MnCoNi6 (P4/mmm), neutral Ni vacancy (next to 4 Co and 8 Ni), 32-atom cell, from the pure elements / GGA-PBEsol / defect formation energy 1.84 eV
CoAl₂O₄ (cobalt aluminum oxide) (#227), neutral Co-on-Al antisite, pure-element reservoirs, 28-atom supercell / AM05 (remark: doubtful: it includes the strain energy of another functional's geometry) / defect formation energy 4.66 eV
cubic hafnium(IV) nitride, neutral native N interstitial, 28-atom host supercell, N-rich regime / GGA-PBEsol / defect formation energy 4.16 eV
MoTiS₂Se₂ (#156), neutral S monovacancy (site 2 of 4), pure-element reservoirs, 36-atom supercell / PBE+D3(BJ) / defect formation energy 3.58 eV
ordered InAs₀.₅Sb₀.₅ (#115), neutral Sb monovacancy, pure-element reservoirs, 32-atom supercell / r²SCAN / defect formation energy 2.30 eV
Li2TaNbO6 (R3), neutral Li vacancy (site 1 of 2), 40-atom cell, from the pure elements / PET-OMat-S (machine-learned potential) / defect formation energy 4.15 eV
ordered GeS₀.₅Te₀.₅ (#6), neutral native Ge interstitial, pure-element reservoirs, 32-atom supercell / SevenNet-0 (machine-learned potential) / defect formation energy 0.59 eV
SnGe₂N₄ (#74), neutral Sn-on-Ge antisite (6-fold site), pure-element reservoirs, 28-atom supercell / AM05 (remark: doubtful: it includes the strain energy of another functional's geometry) / defect formation energy 0.29 eV
LiAsSe₂ (#12), neutral Se-on-As antisite, pure-element reservoirs, 32-atom supercell / PET-OMAD-S (machine-learned potential) / defect formation energy 0.56 eV
ordered Zr₀.₅Ti₀.₅Si₂ (#38), neutral native Zr interstitial, pure-element reservoirs, 30-atom supercell / GGA-PBEsol / defect formation energy 5.21 eV
Ag₂SrSi₂ (#139), neutral Si monovacancy, pure-element reservoirs, 25-atom supercell / MACE-MPA-0 (machine-learned potential) / defect formation energy 1.23 eV
Cu₃Ni (#65), neutral Cu-on-Ni antisite, 32-atom host supercell, Cu-rich regime / GGA-PBEsol / defect formation energy -0.02 eV
Al₃PAsSb (#156), neutral As-on-P antisite, pure-element reservoirs, 24-atom supercell / r²SCAN / defect formation energy 0.09 eV
ordered Hf₀.₅Ti₀.₅ (#8), neutral Hf monovacancy (site 3 of 3), 36-atom host supercell, Hf-rich regime / PET-MAD-S 1.6 (machine-learned potential) / defect formation energy 2.08 eV
WC-type niobium mononitride, neutral Nb monovacancy, 36-atom host supercell, Nb-rich regime / GGA-PBEsol / defect formation energy 3.77 eV
ordered Ge₁.₅Si₁.₅N₄ (#166), neutral Ge-on-Si antisite (4-fold site), pure-element reservoirs, 28-atom supercell / PW91 (remark: doubtful: it includes the strain energy of another functional's geometry) / defect formation energy 2.11 eV
MoNb₇N₈ (#25), neutral Nb monovacancy (site 5 of 5), pure-element reservoirs, 32-atom supercell / GGA-PBEsol / defect formation energy 2.43 eV
ZnWO₄ (zinc tungstate) (#13), neutral W-on-Zn antisite, pure-element reservoirs, 24-atom supercell / GGA-PBEsol / defect formation energy 2.03 eV
MoWS₂Te₂ (#156), neutral W monovacancy, pure-element reservoirs, 24-atom supercell / MACE-MPA-0+D3(BJ) (machine-learned potential) / defect formation energy 2.10 eV
TiAs (titanium arsenide) (#194), neutral native Ti interstitial, 32-atom host supercell, Ti-rich regime / GGA-PBE / defect formation energy 1.90 eV
Li2SiO3 (Cmc21), neutral Li-on-Si antisite, 48-atom cell, from the pure elements / LDA / defect formation energy 10.59 eV
Sc2O2Se (I4/mmm), neutral Sc vacancy, 45-atom cell, from the pure elements / PET-OMat-S (machine-learned potential) / defect formation energy 8.02 eV
CaGa2GeTe (P63mc), neutral O interstitial, 30-atom cell, from the pure elements / GGA-PBEsol (remark: doubtful: it includes the strain energy of another functional's geometry) / defect formation energy -3.71 eV
Si4Ge3Sn (P3m1), neutral Si vacancy (next to 4 Si), 32-atom cell, from the pure elements / LDA / defect formation energy 2.57 eV
ordered Mg₀.₅Zn₀.₅O (#8), neutral O monovacancy (site 3 of 8), pure-element reservoirs, 32-atom supercell / r²SCAN / defect formation energy 5.22 eV
BaHfSbBi (#160), neutral Sb monovacancy, pure-element reservoirs, 28-atom supercell / PET-OMAD-S (machine-learned potential) / defect formation energy 2.75 eV
VGe₃ (#223), neutral vanadium monovacancy, 32-atom host supercell, Ge-rich regime / r²SCAN (remark: doubtful: it includes the strain energy of another functional's geometry) / defect formation energy 2.29 eV
ordered Hf₀.₅Zr₀.₅O₂ (#115), neutral O monovacancy (next to 2 Zr), pure-element reservoirs, 24-atom supercell / r²SCAN (remark: doubtful: it includes the strain energy of another functional's geometry) / defect formation energy 6.46 eV
YCI (#12), neutral native C interstitial, pure-element reservoirs, 24-atom supercell / LDA (remark: doubtful: it includes the strain energy of another functional's geometry) / defect formation energy 1.97 eV
InGa2Al2Sb5 (Cm), neutral Ga-on-Al antisite (site 2 of 2), 30-atom cell, from the pure elements / GGA-PBE / defect formation energy 0.02 eV
AlGaInP₃ (#8), neutral Al-on-P antisite (next to 2 Al, 1 Ga and 1 In), pure-element reservoirs, 36-atom supercell / LDA (remark: doubtful: it includes the strain energy of another functional's geometry) / defect formation energy 3.29 eV
stannite copper cadmium tin selenide (#121), neutral Se monovacancy, pure-element reservoirs, 32-atom supercell / r²SCAN (remark: doubtful: it includes the strain energy of another functional's geometry) / defect formation energy 1.75 eV